Benchmark for OsAsTe (P21/c)

### Density
| source | value | notes |
|---|---|---|
| experiment | 10.99 g/cm³ | arsenopyrite type, 298 K, X-ray density |
| r2SCAN meta-GGA | 10.83 g/cm³ | calculated |